DFT results

| Crystal | Case | Functional | Remark | Result |
|---|---|---|---|---|
| bare W(110) | reaction HfCp2Me2 → Hf(C5H5)2Me* + Me* (HfCp2Me2 = bis(cyclopentadienyl)dimethylhafnium) at a full inhibitor layer of pyridine (bound by pyridine → C5H4N* + ½ H2; 4.7 per nm²), less one molecule per cell,, 1.48 nm² cell, gas at 10 Pa | transition-state theory on r2SCAN+rVV10 | not checked against measurements; a product has no bond to the surface, and might desorb; an unconfirmed saddle; the product can fall back, so it assumes a further step that takes 1 s; with estimated vibrations | base-10 logarithm of the per-site net rate in s⁻¹ at 150 °C, assuming no competing reactions -15.4; base-10 logarithm of the per-site net rate in s⁻¹ at 250 °C, assuming no competing reactions -15.4; base-10 logarithm of the per-site net rate in s⁻¹ at 350 °C, assuming no competing reactions -15.5 |
| a-Al<sub>2</sub>O<sub>3</sub> with a surface OH coverage of 7.2 per nm² | reaction O-[C3H9Si]* + MoO2Cl2 → O-MoO2Cl* + [C3H9Si]Cl at a full inhibitor layer of chlorotrimethylsilane (bound by SiMe3Cl + H* → SiC3H9* + HCl; 2.7 per nm²), less one molecule per cell,, 1.11 nm² periodic slab, gas held at 10 Pa | transition-state theory on HSE06-D3(BJ)//r2SCAN+rVV10 | not checked against measurements; one patch of a glass that a learned potential made; the slab has a lower form; with estimated vibrations | base-10 logarithm of the per-site net rate in s⁻¹ at 250 °C, assuming no competing reactions -3.6; base-10 logarithm of the per-site net rate in s⁻¹ at 400 °C, assuming no competing reactions -3.2; base-10 logarithm of the per-site net rate in s⁻¹ at 550 °C, assuming no competing reactions -2.9 |
| amorphous SiO2 with 4.1 OH per nm² | reaction O-H* + Zr(NMe2)4 → O-Zr(NMe2)3* + HNMe2 (with further changes of bonds; Zr(NMe2)4 = tetrakis(dimethylamido)zirconium), 1.45 nm² cell, gas at 10 Pa | transition-state theory on optB88-vdW//r2SCAN+rVV10 | r2SCAN+rVV10 missed its lab check on sticking probabilities; an upper limit; no saddle was found; one patch of a glass that a learned potential made; other bonds change too; the slab has a lower form | base-10 logarithm of the per-site net rate in s⁻¹ at 150 °C, assuming no competing reactions 4.2; base-10 logarithm of the per-site net rate in s⁻¹ at 250 °C, assuming no competing reactions 4.1; base-10 logarithm of the per-site net rate in s⁻¹ at 350 °C, assuming no competing reactions 4.1; base-10 logarithm of the per-site net rate in s⁻¹ at 450 °C, assuming no competing reactions 4.1 |
| a-Ta<sub>2</sub>O<sub>5</sub> with a surface OH coverage of 4.7 per nm² | reaction O-H* + Hf(NMe2)4 → O-Hf(NMe2)3* + HNMe2 (Hf(NMe2)4 = tetrakis(dimethylamido)hafnium), 1.27 nm² periodic slab, gas held at 10 Pa | transition-state theory on HSE06-D3(BJ)//r2SCAN+rVV10 | r2SCAN+rVV10 missed its lab check on sticking probabilities; an upper limit; no saddle was found; one patch of a glass that a learned potential made; the slab has a lower form; with estimated vibrations | base-10 logarithm of the per-site net rate in s⁻¹ at 150 °C, assuming no competing reactions 4.1; base-10 logarithm of the per-site net rate in s⁻¹ at 250 °C, assuming no competing reactions 4.1; base-10 logarithm of the per-site net rate in s⁻¹ at 350 °C, assuming no competing reactions 4.0; base-10 logarithm of the per-site net rate in s⁻¹ at 450 °C, assuming no competing reactions 4.0 |
| bare C54-TiSi2(001) | reaction MoCp2H2 → MoH2(C5H5)* + C5H5* (MoCp2H2 = bis(cyclopentadienyl)dihydridomolybdenum), 1.57 nm² cell, gas at 10 Pa | transition-state theory on r2SCAN+rVV10 | this method missed its lab check on sticking probabilities; a higher saddle may lie on the way; other bonds change too; the adsorbed molecule has a nearly broken bond; the slab has a lower form; with estimated vibrations | base-10 logarithm of the per-site net rate in s⁻¹ at 150 °C, assuming no competing reactions -0.5; base-10 logarithm of the per-site net rate in s⁻¹ at 250 °C, assuming no competing reactions 2.2; base-10 logarithm of the per-site net rate in s⁻¹ at 350 °C, assuming no competing reactions 3.8; base-10 logarithm of the per-site net rate in s⁻¹ at 450 °C, assuming no competing reactions 4.1 |
| bare TiN(100) | reaction [C5H7O2]* + Mo(C6H6)2 → [C5H7O2]Mo(C6H6)* + C6H6 at a full inhibitor layer of acetylacetone (enol) (bound by Hacac → C5H7O2* + ½ H2; 3.4 per nm²), 1.78 nm² cell, gas at 10 Pa | transition-state theory on optB88-vdW//r2SCAN+rVV10 | not checked against measurements; a higher saddle may lie on the way; a spectator ligand has slipped on or left its metal; a structure isn't fully relaxed; an unconfirmed saddle; its electronic state is in doubt; with estimated vibrations | base-10 logarithm of the per-site net rate in s⁻¹ at 150 °C, assuming no competing reactions -38.5; base-10 logarithm of the per-site net rate in s⁻¹ at 250 °C, assuming no competing reactions -31.1; base-10 logarithm of the per-site net rate in s⁻¹ at 350 °C, assuming no competing reactions -26.1 |
| Ru (0001), bare | reaction Hf(OtBu)4 → C16H35HfO4* + H* (by C-H scission; Hf(OtBu)4 = tetrakis(tert-butoxo)hafnium) at a full inhibitor layer of acetylacetone (enol) (bound by Hacac → C5H7O2* + ½ H2; 2.5 per nm²), less one molecule per cell,, 1.57 nm² periodic slab, gas held at 10 Pa | transition-state theory on r2SCAN+rVV10 | not checked against measurements; assumes that the H is carried off; with estimated vibrations | base-10 logarithm of the per-site net rate in s⁻¹ at 150 °C, assuming no competing reactions -0.6; base-10 logarithm of the per-site net rate in s⁻¹ at 250 °C, assuming no competing reactions -1.6; base-10 logarithm of the per-site net rate in s⁻¹ at 350 °C, assuming no competing reactions -2.2 |
| a-Si<sub>3</sub>N<sub>4</sub> with an areal density of 4.3 per nm² for NH<sub>2</sub> and 4.3 per nm² for NH | reaction N-H* + Ru(acac)3 → N-Ru(acac)2* + Hacac (Ru(acac)3 = tris(acetylacetonato)ruthenium) at a full inhibitor layer of acetic acid (bound by AcOH + NH2* → C2H3O2* + NH3; 4.3 per nm²), 1.16 nm² periodic slab, gas held at 10 Pa | transition-state theory on r2SCAN+rVV10 | not checked against measurements; crowded by its periodic images; from a constrained structure, not a true saddle; its edge-sharing tetrahedra may be unusually reactive; one patch of a glass that a learned potential made; the final products' energy is unknown; the slab has a lower form; with estimated vibrations | base-10 logarithm of the per-site net rate in s⁻¹ at 150 °C, assuming no competing reactions -38.4; base-10 logarithm of the per-site net rate in s⁻¹ at 250 °C, assuming no competing reactions -31.8; base-10 logarithm of the per-site net rate in s⁻¹ at 350 °C, assuming no competing reactions -27.3 |
| Cu (111), bare | reaction Hf(MeCp)2Me(OMe) → Hf(MeCp)2(OMe)* + Me* (Hf(MeCp)2Me(OMe) = methoxo(methyl)bis(methylcyclopentadienyl)hafnium) at a full inhibitor layer of butanethiol (bound by BuSH → C4H9S* + ½ H2; 6.1 per nm²), 1.48 nm² periodic slab, gas held at 10 Pa | transition-state theory on optB88-vdW//r2SCAN+rVV10 | not checked against measurements; a product has no bond to the surface, and might desorb; a surface atom is drawn up, over an unknown barrier; from a constrained structure, not a true saddle; the product can fall back, so it assumes a further step that takes 1 s; with estimated vibrations | base-10 logarithm of the per-site net rate in s⁻¹ at 150 °C, assuming no competing reactions -35.0; base-10 logarithm of the per-site net rate in s⁻¹ at 250 °C, assuming no competing reactions -31.2; base-10 logarithm of the per-site net rate in s⁻¹ at 350 °C, assuming no competing reactions -28.7 |
| amorphous HfO2 with 6.7 OH per nm² | reaction O-H* + Hf(OtBu)4 → O-Hf(OtBu)3* + tBuOH (Hf(OtBu)4 = tetrakis(tert-butoxo)hafnium) at a full inhibitor layer of (dimethylamino)trimethylsilane (bound by SiMe3(NMe2) + H* → SiC3H9* + C2H7N; 2.5 per nm²), 1.19 nm² cell, gas at 10 Pa | transition-state theory on r2SCAN+rVV10 | not checked against measurements; a surface atom is drawn up, over an unknown barrier; crowded by its periodic images; from a constrained structure, not a true saddle; one patch of a glass that a learned potential made; the top may be a constrained point on the way into the layer; with estimated vibrations | base-10 logarithm of the per-site net rate in s⁻¹ at 150 °C, assuming no competing reactions -13.8; base-10 logarithm of the per-site net rate in s⁻¹ at 250 °C, assuming no competing reactions -12.7; base-10 logarithm of the per-site net rate in s⁻¹ at 350 °C, assuming no competing reactions -12.0 |
| hydroxylated m-ZrO<sub>2</sub>(-111) with 4.5 bridging OH/nm² | reaction Hf(MeCp)2Me2 → Hf(MeCp)2Me* + Me* (Hf(MeCp)2Me2 = dimethylbis(methylcyclopentadienyl)hafnium), 1.33 nm² periodic slab, gas held at 10 Pa | transition-state theory on optB88-vdW//r2SCAN+rVV10 | r2SCAN+rVV10 missed its lab check on sticking probabilities; the product can fall back, so it assumes a further step that takes 1 s; with estimated vibrations | base-10 logarithm of the per-site net rate in s⁻¹ at 150 °C, assuming no competing reactions 0.9; base-10 logarithm of the per-site net rate in s⁻¹ at 250 °C, assuming no competing reactions -2.1; base-10 logarithm of the per-site net rate in s⁻¹ at 350 °C, assuming no competing reactions -4.2; base-10 logarithm of the per-site net rate in s⁻¹ at 450 °C, assuming no competing reactions -5.7 |
| Mo (110), bare | reaction IiPr → C9H15N2* + H* (by C-H scission; IiPr = 1,3-diisopropylimidazol-2-ylidene), 1.12 nm² periodic slab, gas held at 10 Pa | transition-state theory on optB88-vdW//r2SCAN+rVV10 | r2SCAN+rVV10 missed its lab check on sticking probabilities; assumes that the H is carried off | base-10 logarithm of the per-site net rate in s⁻¹ at 150 °C, assuming no competing reactions 4.1; base-10 logarithm of the per-site net rate in s⁻¹ at 250 °C, assuming no competing reactions 4.3; base-10 logarithm of the per-site net rate in s⁻¹ at 350 °C, assuming no competing reactions 4.2; base-10 logarithm of the per-site net rate in s⁻¹ at 450 °C, assuming no competing reactions 4.2 |